First-principles data

Calculations on tetragonal Ti2ZnSn [No. 123] with r2SCAN yield a ρλ perpendicular to the c-axis of 10.06 10⁻¹⁶ Ω m² and a ρλ figure of merit for c-axis transport of 18.52 10⁻¹⁶ Ω m².